DFT results

Task: estimate the DFT-PBEsol result for GaBPSb (P3m1) (-4.5% uniaxial strain along [0001]) (remark: doubtful).
Answer: average strain perpendicular to the loading direction 0.651 %

Task: estimate the DFT-PBEsol result for GaAlN2 (P4/mmm) (-1% uniaxial strain along [001]).
Answer: average strain perpendicular to the loading direction 0.315 %

Q: What does DFT-PBEsol give for AlBP2 (P3m1) (uniaxially strained by +1.5% along [1-100])?
A: The average strain perpendicular to the loading direction is -0.247 %.

Q: What does DFT-PBEsol give for rutile MgF2 (P42/mnm) (-1% uniaxial strain along [001])?
A: The average strain perpendicular to the loading direction is 0.281 %.

Q: What does DFT-r2SCAN give for ordered Sn0.5Si0.5O2 (I-4) (uniaxially strained by -3.6% along [001])?
A: The average strain perpendicular to the loading direction is 1.344 %.

Q: What does DFT-PBEsol give for B2NP (P3m1) (uniaxially strained by +0.8% along [1-100])?
A: The average strain perpendicular to the loading direction is -0.109 %.

Q: What does DFT-PBEsol give for SrMg2N2 (P-3m1) (uniaxially strained by +1.6% along [11-20])?
A: The average strain perpendicular to the loading direction is -0.349 %.

Task: estimate the DFT-PBEsol result for hexagonal La2O3 (P-3m1) (uniaxially strained by +1% along [11-20]).
Answer: average strain perpendicular to the loading direction -0.414 %

Q: What does DFT-PBEsol give for Y2C (R-3m) (uniaxially strained by +1.5% along [0001])?
A: The average strain perpendicular to the loading direction is -0.157 %.

Q: What does DFT-r2SCAN give for Ge2SiC (P-4m2) (-1% uniaxial strain along [001])?
A: The average strain perpendicular to the loading direction is 0.263 %.

Task: estimate the DFT-PBEsol result for BeZnSeTe (R3m) (uniaxially strained by +3% along [0001]).
Answer: average strain perpendicular to the loading direction -0.621 %

Q: What does DFT-PBEsol give for nickeline (NiAs) (uniaxially strained by +0.75% along [0001])?
A: The average strain perpendicular to the loading direction is -0.240 %.

Q: What does DFT-PBEsol give for NaInO2 (R-3m) (uniaxially strained by -0.75% along [0001])?
A: The average strain perpendicular to the loading direction is 0.115 %.

Q: What does DFT-PBEsol give for MoP (P-6m2) (-1.5% uniaxial strain along [11-20])?
A: The average strain perpendicular to the loading direction is 0.377 %.

Q: What does DFT-PBEsol give for Ba2CuO2Cl (R-3m) (uniaxially strained by +0.5% along [0001])?
A: The average strain perpendicular to the loading direction is -0.143 %.

Q: What does DFT-PBEsol give for Mg3Sb2 (P-3m1) (uniaxially strained by -0.5% along [11-20])?
A: The average strain perpendicular to the loading direction is 0.163 %.

Task: estimate the DFT-PBEsol result for ordered Ga0.5Al0.5P (P3m1) (uniaxially strained by -1% along [0001]).
Answer: average strain perpendicular to the loading direction 0.197 %

Task: estimate the DFT-PBEsol result for wurtzite AlN (P63mc) (+2.4% uniaxial strain along [1-100]).
Answer: average strain perpendicular to the loading direction -0.600 %

Task: estimate the DFT-PBEsol result for In2AlN3 (I-4m2) (uniaxially strained by +3.6% along [001]).
Answer: average strain perpendicular to the loading direction -1.341 %

Task: estimate the DFT-PBEsol result for gamma TiAl (uniaxially strained by +1% along [110]).
Answer: average strain perpendicular to the loading direction -0.325 %